First-principles data

crystal	symmetry	case	functional	result
Os	P63/mmc	free-standing 3.02 nm thick (0001) film, 14 atomic layers	PBEsol on rescaled r²SCAN geometries	density of states at the Fermi level 0.628 states/(eV atom)
gaseous CF3OCH3⁺	-	doublet, cation of: methyl trifluoromethyl ether	ωB97X-D3(BJ)	Hirshfeld charge on the CH3 group 0.52 e; Hirshfeld charge on the O atom 0.09 e; Hirshfeld charge on the C atom that bears no H 0.36 e; least positive Hirshfeld charge on one F atom 0.01 e; most positive Hirshfeld charge on one F atom 0.02 e; Hirshfeld spin population on the CH3 group 0.34